Calculated properties

MACE-MPA-0 (machine-learned potential) run on Pd2AgCu3 in Fddd (remark: without LO-TO splitting) finished: highest phonon wavenumber at q = 0 (without LO–TO splitting) = 208 cm⁻¹
DFT-PBEsol run on Hg2BeSTe2 in I-4m2 (remark: without LO-TO splitting) finished: highest phonon wavenumber at q = 0 (without LO–TO splitting) = 447 cm⁻¹
MACE-MPA-0 (machine-learned potential) run on CuCo2Zr3 in P4/mmm, no. 123 (remark: without LO-TO splitting) finished: highest phonon wavenumber at q = 0 (without LO–TO splitting) = 172 cm⁻¹
DFT-PBEsol run on SrNaSbCl6 in P312, no. 149 (remark: without LO-TO splitting) finished: highest phonon wavenumber at q = 0 (without LO–TO splitting) = 240 cm⁻¹
PET-OMat-S (machine-learned potential) run on Ru8V in I4/mmm, no. 139 (remark: without LO-TO splitting) finished: highest phonon wavenumber at q = 0 (without LO–TO splitting) = 222 cm⁻¹
MACE-MPA-0 (machine-learned potential) run on Mn3MoTe4 in P-43m, no. 215 (remark: without LO-TO splitting) finished: highest phonon wavenumber at q = 0 (without LO–TO splitting) = 184 cm⁻¹
DFT-HSE06 run on AlCr2V3 in P4/mmm, no. 123 (remark: without LO-TO splitting) finished: highest phonon wavenumber at q = 0 (without LO–TO splitting) = 373 cm⁻¹
rVV10 run on C16H22S8 in P-1, no. 2 (remark: without LO-TO splitting) finished: highest phonon wavenumber at q = 0 (without LO–TO splitting) = 3052 cm⁻¹
MACE-MPA-0 (machine-learned potential) run on Ir3La4Ge in Pmm2, no. 25 (remark: without LO-TO splitting) finished: highest phonon wavenumber at q = 0 (without LO–TO splitting) = 172 cm⁻¹
vdW-DF2 run on CdCuLaAs2 in P3m1, no. 156 (remark: without LO-TO splitting) finished: highest phonon wavenumber at q = 0 (without LO–TO splitting) = 159 cm⁻¹
PET-MAD-S 1.6 (machine-learned potential) run on PtMoNb2 in P4/mmm, no. 123 (remark: without LO-TO splitting) finished: highest phonon wavenumber at q = 0 (without LO–TO splitting) = 223 cm⁻¹
PET-OMAD-S (machine-learned potential) run on SnPt4Sr in F-43m, no. 216 (remark: without LO-TO splitting) finished: highest phonon wavenumber at q = 0 (without LO–TO splitting) = 217 cm⁻¹
EAM (force field) run on Ni7Pd5 in Cmmm, no. 65 (remark: without LO-TO splitting) finished: highest phonon wavenumber at q = 0 (without LO–TO splitting) = 263 cm⁻¹
PET-OMAD-S (machine-learned potential) run on Y2Zn2Pb in P4/mbm (remark: without LO-TO splitting) finished: highest phonon wavenumber at q = 0 (without LO–TO splitting) = 212 cm⁻¹
DFT-r2SCAN run on Al2Mn2Ba in I4/mmm, no. 139 (remark: without LO-TO splitting) finished: highest phonon wavenumber at q = 0 (without LO–TO splitting) = 235 cm⁻¹
DFT-HSE06 run on Al2Ni4ZrSc in P-6m2, no. 187 (remark: without LO-TO splitting) finished: highest phonon wavenumber at q = 0 (without LO–TO splitting) = 350 cm⁻¹
BEEF-vdW run on AgTlSe in P4/nmm, no. 129 (remark: without LO-TO splitting) finished: highest phonon wavenumber at q = 0 (without LO–TO splitting) = 126 cm⁻¹
DFT-PBEsol run on Ti2Fe2Rh2SiAl in P-4m2, no. 115 (remark: without LO-TO splitting) finished: highest phonon wavenumber at q = 0 (without LO–TO splitting) = 375 cm⁻¹
MACE-MPA-0 (machine-learned potential) run on BiMnCa2O6 in C2/m, no. 12 (remark: without LO-TO splitting) finished: highest phonon wavenumber at q = 0 (without LO–TO splitting) = 652 cm⁻¹
MACE-MPA-0 (machine-learned potential) run on Ga3In2P4As in Cm, no. 8 (remark: without LO-TO splitting) finished: highest phonon wavenumber at q = 0 (without LO–TO splitting) = 344 cm⁻¹
DFT-PBEsol run on SnBi3Ag12 in P4/mmm, no. 123 (remark: without LO-TO splitting) finished: highest phonon wavenumber at q = 0 (without LO–TO splitting) = 144 cm⁻¹
DFT (LDA) run on InAl2Sb3 in Imm2, +1.5% shear strain between [010] and [100] (remark: without LO-TO splitting) finished: highest phonon wavenumber at q = 0 (without LO–TO splitting) = 316 cm⁻¹
DFT-PBEsol run on RhV3Ta2 in R-3m, no. 166 (remark: without LO-TO splitting) finished: highest phonon wavenumber at q = 0 (without LO–TO splitting) = 391 cm⁻¹
EAM (force field) run on Pd5Au in P4/mmm (remark: without LO-TO splitting) finished: highest phonon wavenumber at q = 0 (without LO–TO splitting) = 204 cm⁻¹
MACE-MPA-0 (machine-learned potential) run on AuZrPO5 in C2/c (remark: without LO-TO splitting) finished: highest phonon wavenumber at q = 0 (without LO–TO splitting) = 1023 cm⁻¹
PET-OMat-S (machine-learned potential) run on Cu2Ag in C2/m (remark: without LO-TO splitting) finished: highest phonon wavenumber at q = 0 (without LO–TO splitting) = 223 cm⁻¹
PET-MAD-S 1.6 (machine-learned potential) run on AgYPo2 in R-3m (remark: without LO-TO splitting) finished: highest phonon wavenumber at q = 0 (without LO–TO splitting) = 140 cm⁻¹
DFT-PBEsol run on AlIr6Zn5 in Immm, no. 71 (remark: without LO-TO splitting) finished: highest phonon wavenumber at q = 0 (without LO–TO splitting) = 327 cm⁻¹
DFT-PBEsol run on Ta2NbGe2Si4 in Fmm2, no. 42 (remark: without LO-TO splitting) finished: highest phonon wavenumber at q = 0 (without LO–TO splitting) = 336 cm⁻¹
DFT-PBEsol run on AlGa5Co6 in Cmmm, no. 65 (remark: without LO-TO splitting) finished: highest phonon wavenumber at q = 0 (without LO–TO splitting) = 340 cm⁻¹
MACE-MPA-0+D3(BJ) (machine-learned potential) run on CdMgLi2As2 in P-4m2, no. 115 (remark: without LO-TO splitting) finished: highest phonon wavenumber at q = 0 (without LO–TO splitting) = 345 cm⁻¹
DFT-HSE06 run on GaAlPt10As2 in I4/mmm, no. 139 (remark: without LO-TO splitting) finished: highest phonon wavenumber at q = 0 (without LO–TO splitting) = 250 cm⁻¹